Calculated properties

tetragonal SrCoSi(100) slab in P4/nmm, tetragonal, 3.9 Å film
functional: r2SCAN+rVV10
work function φ: 3.82 eV

trigonal Sc3Pt2(10-10) slab in P-3m1, trigonal, 3.9 Å film
functional: PBEsol
work function φ: 3.53 eV

Ta3Si in I-4
functional: r2SCAN
atomic volume: 16.8 Å³/atom

monoclinic Na2ThAg2Se4(001) slab in C2/m, monoclinic, 6.9 Å film
functional: HISS
calculated lowest direct bandgap: 2.348 eV

orthorhombic Pb5Sn3Te8 in Cmmm, orthorhombic, neutral point defect Va(Sn) (site 2 of 2), 32-atom cell, from the pure elements
functional: optB86b-vdW
remark: doubtful: it includes the strain energy of another functional's geometry
formation energy E_f: 1.73 eV

monoclinic TaVMo8Si6 in C2, monoclinic, neutral point defect Va(Si) (next to 8 Mo, 1 Ta and 1 V), 32-atom cell, from the pure elements
functional: r2SCAN+SOC
formation energy E_f: 3.25 eV

orthorhombic HfSi2C3(100) slab in Imm2, orthorhombic, 8.0 Å film
functional: r2SCAN
E_vac − E_CBM: 3.45 eV

orthorhombic SnTiS2Te2 in Imm2, orthorhombic
functional: optPBE-vdW
electronic DOS in a window of about ±0.4 eV centered on the Fermi energy: 0.371 states/eV per atom